Q: What does HSE06 on r²SCAN geometries give for an O atom (bonded to 3 Ga; 2.99 Å from the defect) at interstitial H (charge +1; as a hydroxyl; nearest metals Ga at 2.3 Å, Ga at 2.5 Å, In at 2.5 Å, Ga at 2.6 Å and Ga at 3.0 Å) in amorphous In-Ga oxide (In:Ga = 1:5) (remark: such values missed their lab check; a learned potential made the glass)?
A: The C_Q(¹⁷O) is 5.77 MHz.

Q: What does HSE06 on r²SCAN geometries give for an O atom (bonded to 1 Ga and 3 Zn; 3.34 Å from the defect) at interstitial H (charge +1; as a hydroxyl; nearest metals Zn at 2.5 Å, Ga at 2.5 Å, Zn at 2.6 Å, Zn at 2.9 Å and Zn at 3.1 Å) in amorphous Ga-Zn mixed oxide with a molar Ga-to-Zn ratio of 1:2 (remark: such values missed their lab check; a learned potential made the glass)?
A: The C_Q(¹⁷O) is -2.82 MHz.